Computed values

compound & space group & case & method & cubic forces at classical thermal displacements percent of harmonic & four phonon percent of heat carrying phonons scattering & tunnelling percent of conductivity \\
\hline
SnHfSe₄ & C2/m, no. 12 & at 300 K & r2SCAN+rVV10 & 19 & 11 & 4 \\
GaCoMgO₄ & P4₁22, no. 91 & at 300 K & r2SCAN+U & 14 & 2 & 1 \\
PdZnCuO₄ & Imma, no. 74 & at 600 K & r2SCAN & 23 & 10 & 4 \\
AlInSr₂O₅ & Cmc2₁, no. 36 & at 600 K & r2SCAN & 25 & 10 & 21 \\
MoCa₃N₄ & Pmn2₁, no. 31 & at 300 K & r2SCAN & 14 & 4 & 3 \\
Ru₂Gd₅O₁₂ & C2/m, no. 12 & at 300 K & r2SCAN & 15 & 3 & 4 \\
orthorhombic ruthenium diboride & - & at 300 K & r2SCAN & 14 & 5 & 0.00 \\
La4CuO7 & C2/m & at 300 K & r2SCAN & 15 & 11 & 11 \\
K4HgAs2 & R-3m & at 300 K & r2SCAN+rVV10 & 28 & 10 & 9 \\
MnNaRb₂O₄ & P2₁/m, no. 11 & at 300 K & r2SCAN+U & 19 & 32 & 35 \\
AlYO₂S & P4mm, no. 99 & at 600 K & r2SCAN & 18 & 7 & 3 \\
LN-type zinc metatitanate & - & at 300 K & r2SCAN & 16 & 11 & 11 \\
tribarium tungstate & R3̄, no. 148 & at 300 K & r2SCAN & 17 & 5 & 12 \\
CaGe₄O₉ & C2, no. 5 & at 300 K & r2SCAN & 14 & 5 & 9 \\
AgCuGeSe3 & Cc & at 300 K & r2SCAN & 24 & 22 & 13 \\
ferroelectric LiTaO3 & R3c & at 600 K & r2SCAN & 22 & 14 & 20 \\
Ga₂YLaO₆ & Pmc2₁, no. 26 & at 600 K & r2SCAN & 20 & 8 & 30 \\
zinc iodate & P2₁, no. 4 & at 600 K & r2SCAN & 22 & 17 & 44 \\
zinc phosphorus triselenide & R3̄, no. 148 & at 300 K & r2SCAN+rVV10 & 17 & 13 & 18 \\
Nb₆Mg₃O₁₁ & P3̄m1, no. 164 & at 300 K & r2SCAN & 13 & 2 & 2 \\
half-Heusler NiLuSb & F4̄3m, no. 216 & at 300 K & r2SCAN & 14 & 6 & 0.00 \\
Na₂KP₃O₉ & P1̄, no. 2 & at 300 K & r2SCAN & 14 & 16 & 27 \\
Ba₇FeB₆O₁₈ & R3̄, no. 148 & at 300 K & r2SCAN+U & 16 & 11 & 27 \\
Ti2Ni2GeSb & I-42d & at 600 K & r2SCAN & 22 & 6 & 6 \\
InGaO2 & R-3m & at 600 K & r2SCAN & 23 & 13 & 3 \\
ZnCuLaP₂ & P3m1, no. 156 & at 300 K & r2SCAN & 20 & 25 & 2 \\
HfSi2O6 & C2/c & at 600 K & r2SCAN & 17 & 20 & 10 \\
BaZn2P2 & I4/mmm & at 300 K & r2SCAN & 23 & 15 & 4 \\
perovskite OsNaO₃ & - & at 300 K & r2SCAN & 17 & 7 & 5 \\
Sr₄SiP₄ & P4₂/nmc, no. 137 & at 300 K & r2SCAN+rVV10 & 19 & 4 & 4 \\
gamma′-AlCu₃ & - & at 300 K & r2SCAN & 19 & 9 & 3 \\
potassium peroxide & Cmce, no. 64 & at 300 K & r2SCAN & 28 & 12 & 8 \\